Calculated properties

| Crystal | Space group | System | Method | Remark | Result |
|---|---|---|---|---|---|
| electron-impact cracking of CHF2OCH3 gas to CH3OCF2⁺ + H + 2e⁻ | - | parent molecule: difluoromethyl methyl ether | r2SCAN-D4//ωB97X-D3(BJ) | - | thermodynamic threshold (T = 0 K) 11.44 eV |
| gas-phase reaction SiMeCl3 + H2O → SiCl3(OH) + CH4 | - | - | r2SCAN-D4//PBE0-D3(BJ) | not checked against measurements; the barrier from the reactants' complex may be much higher | enthalpy of activation, ΔH‡, at T = 298 K for a single step, with separated reactants as the zero of enthalpy 171.0 kJ mol⁻¹ |
| gaseous AlF⁺ | - | doublet, cation of: aluminium monofluoride | ωB97X-D3(BJ) | - | Al–F separation 1.606 Å |
| the reaction TiI3* → TiI2* + I* on Si-terminated C49-TiSi2(021) (axes a < c < b) | - | - | optB88-vdW//rev-vdW-DF2 | the same calculation in rev-vdW-DF2 missed its lab check | activation energy (Ea) relative to the adsorbed reactant state 0.24 eV |
| gaseous S(NH2)2 | - | name: diamidosulfur | ωB97M-V without VV10//ωB97X-D3(BJ) | - | magnitude of the dipole moment 3.02 D |
| TiSi | Pnma, orthorhombic | F at a vacancy trap on the Ti sublattice, F coordination: 3 Ti + 3 Si, incl. E_f of the Ti vacancy, μ_F from F2(g), μ_Ti from elemental Ti | PBEsol on rescaled r2SCAN geometries | not checked against measurements | heat of solution without zero-point correction 1.57 eV; zero-point-corrected dissolution energy (zero-point term from r²SCAN) 1.58 eV |
| rock-salt TiC | Fm-3m, cubic | In-for-Ti substitution (InTi) | PBEsol | not checked against measurements | relaxation volume 7.3 Å³; slope of the defect formation energy versus biaxial strain in the (001) plane (tensile positive) -189 meV/%; formation energy change per unit tensile strain under [100] uniaxial stress -77 meV/% |
| gas-phase dissociative electron attachment e⁻ + Mo(EtCp)(NO) → Mo(EtCp)⁻ + NO | - | - | B2GP-PLYP-D3(BJ)//ωB97X-D3(BJ) | not checked against measurements; a ground state's spin is unsure; spin-contaminated | thermodynamic threshold (T = 0 K) 2.43 eV |
| SiH2Cl2_ad → SiH2Cl_ad + Cl_ad on δ-Ni2Si (100) (Ni-terminated, axes b < a < c) | - | - | harmonic transition-state theory on optB88-vdW//rev-vdW-DF2 | the same calculation in rev-vdW-DF2 missed its lab check on barriers; it probably has a faster way to split | log10 of the forward rate constant in s⁻¹ at 200 °C 6.6; log10 of the forward rate constant in s⁻¹ at 300 °C 7.6; log10 of the forward rate constant in s⁻¹ at 400 °C 8.4; log10(k_rev/s⁻¹) at 300 °C, per site at unit coverages 4.2; common logarithm of the reaction probability per molecule striking the surface from the gas at 300 °C 0.0 |
| amorphous In-Ga oxide (In:Ga = 1:2) | - | O atom (bonded to 2 In and 2 Ga at 1.95 to 2.28 Å), defect-free, quenched sample 2 | LAK on r2SCAN geometries | such values missed their lab check; a learned potential made the glass | NQCC C_Q for ¹⁷O -1.46 MHz |
| amorphous gallium-zinc oxide (2:1 Ga:Zn) | - | Ga atom (bonded to 4 O; 3.23 Å from the defect) at an O vacancy holding two H (charge +2; as one H on metal and a hydroxyl; the missing O was bonded to 3 Ga; nearest metals Ga at 1.6 Å, Ga at 2.0 Å, Ga at 2.3 Å, Zn at 3.1 Å and Ga at 3.2 Å) | r²SCAN | such values missed their lab check; a learned potential made the glass | NQCC C_Q for Ga-71 16.2 MHz; EFG tensor asymmetry 0.33 |
| α-cristobalite SiO2(101) with 4.9 single Si-OH groups per nm² | - | reaction O-SiMe2(NMe2)* + H2O + H2O → O-SiMe2(OH)* + HNMe2 + H2O (co-reactant's ligand exchange; following O-H* + SiMe2(NMe2)2 → O-SiMe2(NMe2)* + HNMe2; the grafted Si is bonded to one O of the surface), 1.63 nm² surface cell | transition-state theory on ωB97M-V//r2SCAN+rVV10 with a CCSD(T) cluster correction | r2SCAN+rVV10 missed its lab check on barriers | log10 of the rate constant in s⁻¹ from the adsorbed state at 100 °C 1.9; log10 of the rate constant in s⁻¹ from the adsorbed state at 200 °C 4.2; log10 of the rate constant in s⁻¹ from the adsorbed state at 300 °C 5.6; log10 of the rate constant in s⁻¹ from the adsorbed state at 400 °C 6.7 |